Computed values

Ba8In2Ga (space group C2/m) / r²SCAN / elastic tensor component C46: 0.3 GPa
La2C (space group R-3m) / r2SCAN+rVV10 / elastic tensor component C11: 90.0 GPa / elastic tensor component C12: 32.5 GPa / elastic tensor component C13: 12.9 GPa / elastic tensor component C33: 60.6 GPa / elastic tensor component C44: -0.1 GPa / elastic tensor component C14: -1.0 GPa
Au8Ga (space group Immm) / r²SCAN / elastic tensor component C11: 155 GPa / elastic tensor component C12: 144 GPa / elastic tensor component C13: 142 GPa / elastic tensor component C22: 169 GPa / elastic tensor component C23: 136 GPa / elastic tensor component C33: 153 GPa
CaY2ZrAs4 (space group P2/m) / r²SCAN / elastic tensor component C44: 66.9 GPa / elastic tensor component C55: 68.3 GPa / elastic tensor component C66: 55.4 GPa / elastic tensor component C15: -21.3 GPa / elastic tensor component C25: 19.5 GPa / elastic tensor component C35: -2.2 GPa
Mn6NiRh (space group P4/mmm) / r²SCAN / elastic tensor component C11: 171 GPa / elastic tensor component C12: 81.2 GPa / elastic tensor component C13: 90.7 GPa / elastic tensor component C33: 168 GPa / elastic tensor component C44: 108 GPa / elastic tensor component C66: 115 GPa
Ca8AuBi5 (space group I-4) / r2SCAN+rVV10 / elastic tensor component C16: 0.3 GPa
Mn2CrVTe6 (space group R3) / r2SCAN+rVV10 / elastic tensor component C11: 96.6 GPa / elastic tensor component C12: 39.1 GPa / elastic tensor component C13: 44.0 GPa / elastic tensor component C33: 78.0 GPa / elastic tensor component C44: 30.7 GPa / elastic tensor component C14: -3.0 GPa
Sc3Al4 (space group Immm) / r²SCAN / elastic tensor component C11: 120 GPa / elastic tensor component C12: 54.5 GPa / elastic tensor component C13: 39.1 GPa / elastic tensor component C22: 180 GPa / elastic tensor component C23: 42.0 GPa / elastic tensor component C33: 190 GPa
Rb3Hg4F12 (space group Im-3) / r²SCAN / elastic tensor component C11: 90.0 GPa / elastic tensor component C12: 41.4 GPa / elastic tensor component C44: 13.4 GPa
In2CrF6 (space group P-1) / r2SCAN+U / elastic tensor component C45: 5.9 GPa / elastic tensor component C46: -3.4 GPa / elastic tensor component C56: -6.5 GPa
Mo2(PO4)(P2O7) (space group C2) / r2SCAN+U / elastic tensor component C11: 102 GPa / elastic tensor component C12: 56.6 GPa / elastic tensor component C13: 48.8 GPa / elastic tensor component C22: 160 GPa / elastic tensor component C23: 79.3 GPa / elastic tensor component C33: 116 GPa
NH4FeBP2O8(OH) (space group P21/c) / r2SCAN+U / elastic tensor component C11: 108 GPa / elastic tensor component C12: 22.0 GPa / elastic tensor component C13: 41.6 GPa / elastic tensor component C22: 62.1 GPa / elastic tensor component C23: 31.7 GPa / elastic tensor component C33: 137 GPa